Calculated properties

crystal  symmetry  system  functional  result
cubic yttria  Ia-3, #206  complex of O-site N and Y-site Si, C1-symmetric defect with net charge +3  PBEsol at r²SCAN's lattice  N–O bond length at the defect 1.389 Å; average distance between the defect Si atom and 3 neighboring O atoms 1.662 Å
cubic indium(III) oxide  -  complex of O-site N and an In vacancy defect, C1-symmetric defect with net charge 0  PBEsol at r²SCAN's lattice  N–O bond length at the defect 1.236 Å
monoclinic zirconium dioxide  -  complex of O-site N and Zr-site Sc, charge state +1, 3-fold coordinated O site, C1 symmetry  PBEsol at r²SCAN's lattice  N–O bond length at the defect 1.379 Å
hafnia  Pca2_1, #29  complex of O-site N and Hf-site Ti, charge state +1, 3-fold coordinated O site, C1 symmetry  RPBE at r²SCAN's lattice  N–O bond length at the defect 1.520 Å